MACE-MPA-0 (machine-learned potential) gives Mg<sub>2</sub>SnSiN<sub>4</sub> (space group P2<sub>1</sub>, monoclinic) a formation energy from the elements of -0.80 eV atom⁻¹.

DFT (PBE) gives SnGe<sub>3</sub> (space group P3m1, trigonal) an average DOS within approximately ±0.4 eV of the Fermi level of 0.121 states/eV per atom.

DFT (PBEsol) gives a (11-20)-oriented surface of rhombohedral LiNbO<sub>3</sub> (space group R3c, rhombohedral) (7.7 Å thick film) an electron affinity (EA) of 4.31 eV. As measured, LiNbO3 (R3c) has an electron affinity of 1.5 eV.

DFT (PBEsol) gives a (010)-oriented surface of Ta<sub>2</sub>O<sub>5</sub> (space group Cmmm, orthorhombic) (13.0 Å thick film) an electron affinity (EA) of 4.72 eV. In experiments on Ta2O5 (phase not stated), the electron affinity is 3.3 eV.

PET-OMat-S (machine-learned potential) gives a (110)-oriented surface of NaGe<sub>2</sub>N<sub>3</sub> (space group Cmc2<sub>1</sub>, orthorhombic) (15.1 Å thick film) a surface energy of 1.06 J/m2.

DFT (PBE) predicts that Ag4Br3Cl (space group Pm-3m) has a ρ of 6.050 g cm⁻³, an average distance from each atom to its closest neighbor of 2.894 Å, a lattice constant a of 5.789 Å, a mean separation ⟨d⟩ between chlorine and its 6 closest neighbors of 2.894 Å and a mean separation ⟨d⟩ between bromine and its 6 closest neighbors of 2.894 Å.

DFT (PBE) predicts that a (100)-oriented surface of TaNbN<sub>2</sub> (space group Imm2, orthorhombic) (5.9 Å thick film) has an average distance from each atom to its closest neighbor of 2.115 Å, a slab thickness d between the centres of the outermost atoms of 4.268 Å and a minimum atomic pair distance r<sub>min</sub> of 2.050 Å.

MACE-MPA-0 (machine-learned potential) predicts that Pb5S3Te2 (space group R-3m) has a minimum optical phonon frequency ω<sub>min</sub> at the Γ point (imaginary modes negative) of -27.00 cm^-1.

rev-vdW-DF2 predicts that GeSb<sub>2</sub>Te<sub>4</sub> (space group R3m, rhombohedral) has a mean atomic volume of 31.2 Å3/atom.

DFT (PBE) predicts that a (010)-oriented surface of YTlGe (space group Cmcm, orthorhombic) (15.5 Å thick film) (remark: doubtful) has an average DOS within approximately ±0.2 eV of the Fermi level of 0.520 states/eV per atom.

DFT-LDA predicts that a (110)-oriented surface of Pb<sub>2</sub>SSe (space group P4mm, tetragonal) (15.3 Å thick film) has an IP of 4.82 eV.

DFT-LDA gives a (001)-oriented surface of MgSiO<sub>3</sub> (space group C2/m, monoclinic) (11.0 Å thick film) a theoretical minimum direct band gap of 2.610 eV. Measurements on bulk MgSiO3 (enstatite, Pbca) find a band gap of 8.8 eV (300 K, normal-incidence specular reflectance).